Calculated properties

triclinic MgF2·5H2O (P-1, triclinic) by DD-r²SCANH → calculated band gap 10.92 eV
monoclinic Li13Sb3Te2 (C2/m, monoclinic) by DD-r²SCANH with spin-orbit coupling → calculated band gap 1.95 eV
tetragonal NaAlP2 (I-4m2, tetragonal) by r²SCANh → calculated band gap 0.10 eV
monoclinic CsNa2FeF6 (C2/m, monoclinic) by r²SCAN+U → calculated band gap 2.37 eV